{"formula": "Na3LiTeO5", "sg": "P-1, #2", "xc": "DFT-r2SCAN", "effective mass of electrons at an angle of 25° to [01−1] [m_0]": 0.44, "effective mass of electrons at an angle of 9° to [1−1−1] [m_0]": 0.51, "electron mass 17° off the a-axis [m_0]": 0.58}
{"formula": "Ca2FeNpO6", "sg": "P-1", "xc": "r²SCAN+U", "m_e* at 8° from b [m_0]": 5.3, "effective mass of electrons at an angle of 9° to [10−1] [m_0]": 7.3, "electron effective mass in a direction tilted 25 degrees from the perpendicular to the ab plane [m_0]": 11}
{"formula": "KLi2AcSb2", "sg": "P-3m1, #164", "xc": "r²SCAN+rVV10", "electron effective mass in the ab plane [m_0]": 0.50, "conduction-band effective mass along c [m_0]": 1.5}
{"formula": "FrGeF5", "sg": "Imma, #74", "xc": "DFT-r2SCAN", "effective electron mass in the a direction [m_0]": 0.47, "conduction-band effective mass along c [m_0]": 0.66, "m_e* along b [m_0]": 0.66}
{"formula": "RbReF8", "sg": "P4/nmm", "xc": "DFT-r2SCAN", "conduction-band effective mass along c [m_0]": 4.6}
{"formula": "Hf2Rh2SbAs", "sg": "Pm, #6", "xc": "DFT-r2SCAN", "m_e* along b [m_0]": 0.46, "effective mass of electrons at an angle of 2° to [10−1] [m_0]": 0.57, "effective mass of electrons at an angle of 2° to [101] [m_0]": 1.9}
{"formula": "RbNb3O6(TeO3)2", "sg": "Pbcm", "xc": "DFT-r2SCAN", "conduction-band effective mass along c [m_0]": 0.55, "m_e* along b [m_0]": 5.8, "effective electron mass in the a direction [m_0]": 10}
{"formula": "FrAsH", "sg": "C2/m", "xc": "r²SCAN+rVV10", "m_e* along b [m_0]": 0.32, "effective mass of electrons at an angle of 31° to [101] [m_0]": 0.33, "effective mass of electrons at an angle of 14° to [10−1] [m_0]": 0.37}
{"formula": "Mg2Sn3O8", "sg": "P63mc", "xc": "DFT-r2SCAN", "electron effective mass in the ab plane [m_0]": 0.29, "conduction-band effective mass along c [m_0]": 0.36}
{"formula": "C16H13ClO3", "sg": "P-1", "xc": "r²SCAN+rVV10", "electron mass 3° off the a-axis [m_0]": 5.2, "conduction-band effective mass at 10° from the c axis [m_0]": 17, "conduction-band effective mass 10° off the ac-plane normal [m_0]": 45}
{"formula": "NaCuPaSe3", "sg": "Cmcm, #63", "xc": "DFT-r2SCAN", "effective electron mass in the a direction [m_0]": 2.6, "m_e* along b [m_0]": 9.7, "conduction-band effective mass along c [m_0]": 13}
{"formula": "NaYMgWO6", "sg": "P2_1, #4", "xc": "DFT-r2SCAN", "m_e* along b [m_0]": 2.3, "electron effective mass at 9° from the normal to the bc plane [m_0]": 5.1, "conduction-band effective mass at 9° from the c axis [m_0]": 8.1}
{"formula": "Mg30CoVO32", "sg": "P4/mmm, #123", "xc": "r²SCAN+U", "conduction-band effective mass along c [m_0]": 4.1}
{"formula": "Li8Mn2Fe2O11", "sg": "P1, #1", "xc": "r²SCAN+U", "m_e* at 3° from b [m_0]": 6.7, "conduction-band effective mass along c [m_0]": 36}
{"formula": "NaRhF5", "sg": "C2/c", "xc": "DFT-r2SCAN", "effective electron mass in the a direction [m_0]": 11, "m_e* along b [m_0]": 19}
{"formula": "KGaSe2", "sg": "C2/c, #15", "xc": "r²SCAN+rVV10", "electron effective mass in a direction tilted 3 degrees from the perpendicular to the ab plane [m_0]": 0.37, "electron mass transverse to that direction [m_0]": 0.22}